First-principles data

Calculations on an N atom (bonded to 2 C and Hf; one of 2 alike) of intact adsorbed Hf(NEtMe)4 on O-precovered Ru(0001) (0.25 ML, hcp sites, 2×2) (surface coverage 0.57 nm⁻²) with r²SCAN+rVV10 yield a shortest N–C bond of 1.44 Å, a longest N–C bond of 1.46 Å, a d(N–Hf) of 2.03 Å and a height above the topmost non-hydrogen atom of the adsorbate-free surface of 2.7 Å.

With r²SCAN on HSE06 geometries, we obtain for tungsten substituting for germanium in argutite (GeO$_{2}$) (charge +1, spin 1/2, about D2h symmetry, nucleus: Ge with 6 O at 1.87 to 1.94 Å, 3.47 Å from the atom with the most spin, mean of 4 alike) a germanium-73 quadrupole coupling constant (QCC) of 17.3 MHz and a local spin population from Voronoi analysis of 0.006 electrons.

Calculations on Cl on P's site in zinc-blende InP (F-43m) (neutral, Cl relaxed off the site, like an interstitial beside a vacancy, 1e20 defects/cm³) with r²SCAN + T-matrix and Boltzmann transport (remark: this method missed its lab check; rough, as an atom is too loosely held to be harmonic) yield a mean defect scattering rate of 0.5 THz phonons of 0.83 ns⁻¹, a mean defect scattering rate of 1 THz phonons of 62 ns⁻¹, a mean defect scattering rate of 1.5 THz phonons of 130 ns⁻¹, a mean defect scattering rate of 2 THz phonons of 72 ns⁻¹ and a mean defect scattering rate of 3 THz phonons of 65 ns⁻¹.

With r²SCAN ΔSCF on r²SCAN+rVV10 geometries, we obtain for a C atom (in C4H11N2Sb; bonded to 3 H and N; C-N 1.45 Å) of the adsorbed product of the step O-Sb(NMe2)2* + H → O-Sb(NMe2)(NMeCH2)* + H2 (earlier: Sb(NMe2)3 binds at O-H and loses NMe2 as HNMe2) on α-cristobalite SiO2(101) with 4.9 single silanols per nm² (coverage 0.61 per nm²) (remark: its lab check passed, but had no case like this; the product may have lower forms; less sure, as electrons probably drifted into a level that the hole pulls down) a C 1s BE (vs. E$_{vac}$ of the adsorbate-free surface, one-point calibration to experiment) of 291.81 eV.

Calculations on wurtzite Al0.67Sc0.33N with Ca on 8.33% of the cation sites and Ti on 8.33% of the cation sites (stress-free, one quasi-random Al24Sc16Ti4Ca4N48 cell, single domain) with LDA (remark: the same calculation in r2SCAN+rVV10 missed its lab check; uncertain, as one strain is very soft) yield a piezoelectric strain constant d$_{31}$ of -89.7 pm/V and a piezoelectric strain constant d$_{15}$ of -1.7 pm/V.

With PBEsol, we obtain for a zinc interstitial defect in theta-Al$_{2}$O$_{3}$ (at the global minimum of its migration energy profile) (remark: not checked against measurements) an algebraically smallest eigenvalue of P$_{ij}$, the elastic dipole tensor, in the +2 charge state with E$_{F}$ at the valence-band edge (positive if the crystal expands) of 4.4 eV, a middle eigenvalue of the elastic dipole tensor, charge state +2, E$_{F}$ at the valence band maximum (positive for lattice expansion) of 17.6 eV and an elastic dipole tensor, max. principal value (q = +2, E$_{F}$ at VBM, > 0 for expansion) of 25.9 eV.

Calculations on the recoil ejection of S from the surface of monoclinic HfO$_{2}$($\bar{1}$11), initially bare, with O replaced by S at 3.1 per nm² (primary knock-on atom S in the topmost position, 2 S–Hf bonds to the slab, directed along the normal toward vacuum, 1.31 nm² cell, 0 K) with r²SCAN molecular dynamics (remark: not checked against measurements) yield an est. post-escape outward K.E. of S (recoil energy 7.964 eV) of 0.24 eV and an est. post-escape outward K.E. of S (recoil energy 10.3 eV) of 2.77 eV.

Calculations on an ordered monolayer of the carboxylic acid C12H25NO2 (R-COOH → RCOO* + ½ H2, R = 11-aminoundecyl) on unmodified rhodium (111) with r²SCAN+rVV10 on rev-vdW-DF2 geometries (remark: not checked against measurements; a small difference, which magnifies errors) yield a reaction energy ΔE$_{r}$ per molecule inserted into the monolayer (from 4.02 to 4.60 molecules/nm², negative if downhill) of -1.8 eV and a reaction energy ΔE$_{r}$ per molecule inserted into the monolayer (from 4.60 to 5.36 molecules/nm², negative if downhill) of -1.4 eV.

Calculations on gaseous GeCl (name: chlorogermylidyne radical) with binary-encounter-Bethe (BEB) theory on G0W0 levels//ωB97X-D3(BJ) (remark: not checked against measurements) yield a Maxwellian electron-impact ionization rate coefficient at T$_{e}$ = 2 eV of 6.3e-16 m³/s, a Maxwellian electron-impact ionization rate coefficient at T$_{e}$ = 3 eV of 3.5e-15 m³/s, a Maxwellian electron-impact ionization rate coefficient at T$_{e}$ = 5 eV of 1.7e-14 m³/s and a Maxwellian electron-impact ionization rate coefficient at T$_{e}$ = 10 eV of 7e-14 m³/s.

With r²SCAN+rVV10, we obtain for initially clean Pd(111) after adsorption of 5.1 O atoms per nm² (0.79 nm² supercell) (remark: a rebuilt layer, which a real surface needn't reach; its electronic state is in doubt; r2SCAN+rVV10's magnetism here may be an artefact) a Q$_{Bader}$ (mean) of added O bound to 3 Pd of -0.75 e and a d(O-Pd), mean for added O bonded to 3 Pd of 1.965 Å.

With HSE06, we obtain for In on Hf's site near the interface of amorphous HfO2 on amorphous InGaZn4O7 (2.6 Å into the amorphous HfO2 from interface 1, at a site bonded to 7 O) (remark: one site in one model; includes a wider rearrangement of the stack; involves a charge at which the stack's own anions bond to each other; this method missed its lab check) a Hubbard U of the defect level, U_eff, with q = 0 as the middle charge state of -0.39 eV.

Calculations on a surface Ga atom (bonded to 3 N, and to Cl of the adsorbate; 1.6 Å below the adsorbate-free surface's top heavy atom) beside reacted SiMe3Cl (split into C3H9FSi (with F from the slab, with no bond to the surface) and Cl (on Ga)) on GaN(10-10), with one F on each top Ga and one H on each top N (surface coverage 1.01 nm⁻²) with PBEsol ΔSCF on r²SCAN+rVV10 geometries (remark: its lab check passed, but had no case like this; other products may be lower) yield a binding energy offset of the gallium 2p3/2 photoemission peak from the substrate's own peak of 0.33 eV.

Calculations on N on Te's site in ZnTe (F-43m) (charge -1) with PBEsol (partly with r²SCAN force constants) + T-matrix (remark: not checked against measurements; the defect's scattering is probably a little low; a charged defect's resonance can depend on the cell's size) yield a lowest phonon scattering resonance frequency (sharp or broad) from phase-shift analysis of 2.3 THz.

Calculations on vacant O site near the boundary between non-crystalline La$_{2}$O$_{3}$ and non-crystalline SiO$_{2}$ (1.5 Å deep in amorphous La$_{2}$O$_{3}$ measured from interface 2, site bonded to 4 La atoms, Fermi level at its own VBM, O$_{2}$ molecules as reservoir) with HISS (remark: one site in one model; the defect moves or rebonds away from this site; not converged with the cell's size; not checked against measurements) yield a formation energy of the defect with charge q = -1 of 10.87 eV.

With ωB97X-D3(BJ), we obtain for the post-reaction complex of the ligand exchange PtHF$_{5}$ + AlH$_{3}$ → PtH$_{2}$F$_{4}$ + AlH$_{2}$F in the gas phase (spin triplet) a total spin population on the atoms of the first reactant of 1.03.

With r2SCAN, we obtain for polar o-HfO$_{2}$ co-doped on the cation sublattice with Sc (3.12%) and V (3.12%) (cell and ions relaxed to zero stress, single Hf$_{30}$ScVO$_{64}$ SQS cell, single-domain state, 1 along the long axis, 3 along P measured from the fluorite phase) (remark: not checked against measurements) a piezoelectric stress coefficient e$_{33}$ of -1.48 C m⁻², a piezoelectric stress coefficient e$_{31}$ of -2.59 C m⁻², a piezoelectric stress coefficient e$_{32}$ of -1.73 C m⁻², a piezoelectric stress coefficient e$_{15}$ of -0.52 C m⁻² and a piezoelectric stress coefficient e$_{24}$ of 0.59 C m⁻².